First-principles data

regular network Hf-O bond near the interface of a-In2O3 with an a-HfO2 overlayer, 2.0 Å into the amorphous HfO2 from interface 1, total charge 0, reaction: among the atoms of Hf-O + HF, a step that breaks In-O, In-O, In-O, In-O, In-O, Hf-O, Hf-O, Hf-F, Hf-O, Hf-O and Hf-F and forms In-O, In-O, In-O, In-O, Hf-O, Hf-O, Hf-F, Hf-F, Hf-O and Hf-O; HISS (remark: one path at one site in one model; a more direct path may be much lower; may include a change elsewhere in the stack; not checked against measurements); forward energy barrier 1.48 eV; reverse activation energy 0.81 eV
amorphous HfO2 surface with an OH density of 6.7 nm⁻², methoxo(methyl)bis(methylcyclopentadienyl)hafnium adsorbed on a full inhibitor layer of acetic acid (bound by AcOH + OH* → C2H3O2* + H2O; 6.7 per nm²), less one molecule per cell,, 1.19 nm² supercell; transition-state theory on optB88-vdW//r²SCAN+rVV10 (remark: not checked against measurements; one patch of a glass that a learned potential made; with estimated vibrations); Arrhenius E_des for intact molecular desorption at 250 °C 0.93 eV; base-10 logarithm of the rate constant for desorption of the intact molecule in s⁻¹ at 150 °C 7.7; base-10 logarithm of the rate constant for desorption of the intact molecule in s⁻¹ at 250 °C 9.8; base-10 logarithm of the rate constant for desorption of the intact molecule in s⁻¹ at 350 °C 11.2
initially bare monoclinic ZrO2(-111), after adsorbing 6.8 HF per nm², reaction HF(g) → HF(surface, split or whole), 1.33 nm² cell; RPBE//r²SCAN+rVV10 (remark: not checked against measurements; a rebuilt layer, which a real surface needn't reach); average ΔE of reaction over the coverage range from zero to the present coverage -1.20 eV; average ΔE of reaction over the coverage range from 5.3 per nm² to the present coverage -1.18 eV
gaseous GeF2(OH), name: difluoro(hydroxo)germanium; CCSD(T)//ωB97X-D3(BJ) (remark: not checked against measurements); ionisation energy (vertical) 10.48 eV; adiabatic ionization energy 9.14 eV; VEA 2.51 eV; adiabatic EA 3.34 eV; vertical electron detachment energy of the anion 4.21 eV
acetic acid on clean Pd(111), not dissociated, surface concentration 0.95E14 cm-2; r²SCAN+rVV10; deformation energy of the surface 0.02 eV; distortion energy of the adsorbate, E_dist,ads 0.10 eV; adsorbate-slab interaction energy, excluding deformation energies -1.00 eV; adsorption energy contribution from nonlocal vdW correlation -0.28 eV
reaction COH* → OH* + C* on N-terminated ε-TaN(10-11); harmonic transition-state theory on r²SCAN+rVV10//rev-vdW-DF2 (remark: the same calculation in rev-vdW-DF2 missed its lab check on barriers); log10 of the rate constant of the forward reaction in s⁻¹ at 200 °C 4.9; log10 of the rate constant of the forward reaction in s⁻¹ at 300 °C 6.3; log10 of the rate constant of the forward reaction in s⁻¹ at 400 °C 7.3; log10 kb (s⁻¹ per site, unit coverages) at 300 °C -6.3
first transition state in the aqueous cleavage of the Si-O bond of Si((CH2)3NH2)(OH)2-OSiH3 (a cluster model of a low-k film or a silane's monolayer) by HF with H3O⁺, 3 further explicit waters, etchant at 1 mol/L, its parts already together, associative path; at this point: Si-F forms; ωB97M-V/SMD//B3LYP-D4; WBI(Si–O_leaving) 0.65; IAO-derived charge of the silicon center 1.79 e; IAO charge q(O) of the leaving atom -1.03 e; Wiberg bond order (WBO) of the forming silicon–fluorine bond 0.21
sinoite (N2OSi2), point defect H(O); DD-RSH-CAM (remark: the carriers may be the host's own; a charge may not be stable; the host's gap may be too wide; this method missed its lab check); charge-state transition level (1+/0) referenced to the VBM 4.87 eV; charge-state transition level (1+/0) under the CBM 3.24 eV; charge-state transition level (0/1-) referenced to the VBM 4.94 eV; charge-state transition level (0/1-) under the CBM 3.17 eV
clean Si(001)-2×1, band of the bend of SiH bonded to Ge and two Si (2 modes per cell) at the reacting site after the step Si2H6(g) → Si2H5* + H* (at the two atoms of one dimer (bare Si and bare Ge)), 2.4 nm² cell; rev-vdW-DF2 (remark: not checked against measurements; the product may have lower forms); IR intensity per cell with the field normal to the surface 0.4 km/mol
bulk MgCl2 (R-3m), etch reaction MgCl2(s) + CH3OH(g) → MgCl(OCH3)(g) + HCl(g); r²SCAN+rVV10; ΔE_overall per atom removed 3.56 eV
4H-CSi, v(Si)-O(i) complex, 4H polytype, charge -1, spin 1/2, on the hexagonal site of Si, about Cs symmetry, nucleus: Si with 4 C at 1.84 to 1.90 Å, 1.84 Å from the atom with the most spin; hybrid DFT (HSE06); net spin within the atom's Voronoi cell 0.005 electrons; net s-electron spin within the atom's projector augmented-wave sphere -0.003 electrons; site-projected net spin of p character (PAW sphere) -0.008 electrons; d-projected spin magnetization within the atom's PAW sphere 0.009 electrons
vapor-phase conversion of TiF4 to Ti((CH3)3CNH)F3 by protonolysis with (CH3)3CNH2 (byproduct HF); r²SCAN-D4//ωB97X-D3(BJ) (remark: the same calculation in ωB97M-V missed its lab check on activation energies; the saddle lies below the separated products); activation enthalpy at 298 K relative to the separated reactants on the singlet surface 54.7 kJ/mol
gas-phase reaction SiH3(NSi2H6) + HF → SiH3F + disilazane, NSi2H6: disilylamido; ωB97M-V//PBE0-D3(BJ) (remark: not checked against measurements; the barrier from the reactants' complex may be much higher); enthalpy of activation at 298 K (one step, relative to separated reactants) 55.9 kJ/mol; activation Gibbs energy ΔG‡ at 298 K and 1 bar for a single step, with separated reactants as the zero of energy 98 kJ/mol; activation Gibbs energy ΔG‡ at 500 K and 1 bar for a single step, with separated reactants as the zero of energy 127 kJ/mol; activation Gibbs energy ΔG‡ at 700 K and 1 bar for a single step, with separated reactants as the zero of energy 156 kJ/mol
interstitial B at the metastable form of the coincidence interface of Si-terminated NiSi2(111) with O-terminated α-quartz SiO2(0001), 1 solute per 0.88 nm², 7:4 surface unit cell match, twist angle 19.1°, SiO2 strain 2.4% and 2.4%; RPBE (remark: not checked against measurements; an idealized interface, with no sites tried inside the SiO2; the partner has distorted; the clean interface may be only metastable); E_seg at the most stable site, relative to a bulk NiSi2 interstitial site (negative = bound) -3.02 eV
the gas-phase dissociative electron attachment e⁻ + BBr3(PMe3) → BBr3⁻ + PMe3; PBE0-D3(BJ)//ωB97X-D3(BJ) (remark: not checked against measurements); thermochemical threshold at 0 K 0.71 eV
pseudomorphic Pd film on Pt(110); RPBE (remark: the same calculation in r2SCAN+rVV10 missed its lab check on wetting; this method wrongly makes the bulk metal magnetic); formation energy per atom of monolayer 1 relative to the unstrained bulk metal (negative = wetting) -0.27 eV; differential formation energy per atom of monolayer 2 (reference: unstrained bulk metal) 0.01 eV; differential formation energy per atom of monolayer 3 (reference: unstrained bulk metal) 0.03 eV; change in surface free energy from the first ML at 0 K, with the metal chemical potential set to the bulk metal -0.39 J/m^2
van der Waals stack of 5 WSe2 sheets in the order AbA, BcB, AbA, BaB, AbA, stacking written from the bottom layer up, anion sites capitalized; rev-vdW-DF2 with spin-orbit coupling (remark: not checked against measurements); zone-center VBM energy with the top-side vacuum level set to zero -5.017 eV; VBM weight on layer 1 from the bottom 9 %; VBM weight on layer 2 from the bottom 38 %; VBM weight on layer 3 from the bottom 35 %; VBM weight on layer 4 from the bottom 16 %; VBM weight on layer 5 from the bottom 3 %
amorphous InGaZnO4, Zn atom (bonded to 4 O; 3.48 Å from the defect) at interstitial H (charge -1; as H on metal; nearest metals Ga at 1.8 Å, In at 2.0 Å, Ga at 2.9 Å, In at 2.9 Å and In at 3.0 Å); LAK on r²SCAN geometries (remark: such values missed their lab check; a learned potential made the glass; usually not the lowest form at this charge); ⁶⁷Zn NQCC (C_Q) -25.8 MHz
gaseous GaOF, name: fluorooxogallium; ωB97X-D3(BJ); Ga–O distance 1.641 Å; Ga–F distance 1.713 Å; F–Ga–O angle 180 degrees
step Al(CH3CH(CH2)CH3)Br2* → AlBr2* + CH3CH(CH2)CH3* on the Al/Sc-terminated Al3Sc(111) surface; harmonic transition-state theory on rev-vdW-DF2 (remark: this method missed its lab check on barriers); log10 of the rate constant of the forward reaction in s⁻¹ at 200 °C 1.0; log10 of the rate constant of the forward reaction in s⁻¹ at 300 °C 2.9; log10 of the rate constant of the forward reaction in s⁻¹ at 400 °C 4.3; log10 kb (s⁻¹ per site, unit coverages) at 300 °C 6.4; log10 γ at 300 °C, γ = reaction probability per gas-surface collision 0.0
near-interfacial regular In-O bond in model 2 of the amorphous SiO2/InGaZnO4 stack, both layers being amorphous, 0.4 Å into the amorphous SiO2 from interface 1, total charge 0, reaction: among the atoms of In-O + HCl, a step that breaks In-O, In-O and In-O and forms In-O, In-O, In-Cl and Zn-O; HSE06 + transition-state theory with a kT/h prefactor (remark: one path at one site in one model; a more direct path may be much lower; an end point may not be fully relaxed; may include a change elsewhere in the stack; more than one step, with one saddle converged; not checked against measurements); log10 of the forward rate per second (at 125 °C) 5.3; log10 of the forward rate per second (at 400 °C) 8.7
Si-C bond-breaking step in the aqueous etch of SiF3-CH3 (cluster model of an organosilicate low-k dielectric) by water aided by ethylenediamine, plus 3 explicit H2O, etchant conc. 1 M, proceeding associatively; ωB97M-V/SMD//B3LYP-D4 (remark: this method missed its lab check); in vacuo electronic energy contribution to the free energy of activation at 25 °C 169.6 kJ/mol; continuum solvation correction ΔΔG_solv to the free-energy barrier at 25 °C -34.3 kJ/mol; zero-point energy contribution to the Gibbs free energy of activation at 25 °C -6.3 kJ/mol; thermal enthalpy term in the activation free energy at 25 °C -5.6 kJ/mol; entropic barrier −TΔS‡ at 25 °C 13.4 kJ/mol
free-standing rutile (P42/mnm) TiO2(100) slab with 6 cation layers, clean slab with optimized in-plane lattice vectors, areas as cleaved; one-shot HSE06 on r²SCAN+rVV10 orbitals and geometries (remark: not checked against measurements; one-shot gaps come out too wide in this compound; the k-mesh can miss a band edge); electron affinity averaged over both surfaces 4.50 eV; theoretical band gap (counting any surface states) 4.2 eV
amorphous In-Ga oxide (In:Ga = 2:1), O atom (neighbours Ga at 1.93 Å (which has 5 O), In at 2.11 Å (6 O), In at 2.18 Å (5 O); 1.87 Å from the defect) at an O vacancy (charge +2; the missing O was bonded to 3 In and 1 Ga; nearest metals Ga at 2.1 Å, In at 2.2 Å, In at 2.6 Å, In at 2.6 Å and Ga at 3.3 Å); HSE06 on r²SCAN geometries (remark: such values missed their lab check; a learned potential made the glass); electric quadrupole coupling constant C_Q of the O-17 nucleus 2.56 MHz; EFG asymmetry parameter η 0.47
tin–rhenium neutral-atom pair in isolation, lowest state found, referenced to the free atoms; scalar-relativistic r²SCAN (remark: not checked against measurements); V(r = 0.9 Å) 454.6 eV; V(r = 1 Å) 287.2 eV
fluorinated wurtzite ZnO(10-10) with 11.9 F/nm², reaction Zn* + F* + CF3COOH(g) → Zn(CF3COO)* + HF(g) at a top Zn atom (originally bonded to 4 F and 1 O), 1.34 nm² surface cell; r²SCAN+rVV10 (remark: not checked against measurements; the surface is metastable, as it has a lower form); reaction energy ΔE for taking up the ligand -0.34 eV
Cu2O(100) with 5.6 bridging OH per nm² (a model of copper's native oxide), reaction CoCp2 → C10H9Co* + H* (by C-H scission; CoCp2 = bis(cyclopentadienyl)cobalt), 1.43 nm² cell, gas at 10 Pa; transition-state theory on HSE06-D3(BJ)//r²SCAN+rVV10 (remark: r2SCAN+rVV10 missed its lab check on sticking probabilities; a higher saddle may lie on the way; with estimated vibrations); log10 of the rate constant from the adsorbed state in s⁻¹ at 250 °C -1.3
the reaction Co(CO)2* → Co(CO)* + CO* on Al/Co-terminated CoAl(110); harmonic transition-state theory on RPBE//rev-vdW-DF2 (remark: may include the slab's own magnetism); log10 of the rate constant of the forward reaction in s⁻¹ at 200 °C 7.0; log10 of the rate constant of the forward reaction in s⁻¹ at 300 °C 8.1; log10 of the rate constant of the forward reaction in s⁻¹ at 400 °C 8.8; log10 kb (s⁻¹ per site, unit coverages) at 300 °C 6.3
elementary step cyclo[CH2CH2CH2CH2CH]* ⟶ cyclo[CH2CH2CH2CHCH]* + H* on the Si-terminated (111) facet of TiSi2 in the C54 structure; optB88-vdW//rev-vdW-DF2 (remark: the same calculation in rev-vdW-DF2 missed its lab check); activation energy from the adsorbed reactant 1.23 eV
self-trapped holes (a peroxide at charge +2) in amorphous In-Ga-Zn oxide (In:Ga:Zn = 10:1:1), on atoms within a few Å of an O site at the top of the valence band, originally bonded to Zn at 1.99 Å, In at 2.00 Å, In at 2.05 Å, Fermi level at the conduction band minimum, against the perfect film; DFT (r2SCAN) (remark: a learned potential made the glass; not checked against measurements, and a related check on crystals missed; one site in one model; includes a lasting rearrangement of the glass; the holes would rather be in the valence band); ΔEf (charge +2) 2.40 eV
non-crystalline In–Ga–Zn oxide with [In]:[Ga]:[Zn] = 2:1:1, Ga atom (bonded to 5 O; 3.66 Å from the defect) at an O vacancy (charge 0; the missing O was bonded to 1 In, 1 Ga and 2 Zn; nearest metals In at 1.5 Å, Ga at 1.8 Å, Zn at 1.8 Å, Zn at 2.8 Å and Ga at 3.7 Å); HSE06 on r²SCAN geometries (remark: such values missed their lab check; a learned potential made the glass); gallium-71 quadrupolar coupling C_Q 6.4 MHz
SiH adsorbed on Mo(110) with an Br precoverage of 6.2 nm⁻², surface cell area 1.12 nm²; rev-vdW-DF2; d_min(Si–Mo), adsorbate Si to surface Mo 2.45 Å; Si–H bond length in the adsorbate 1.50 Å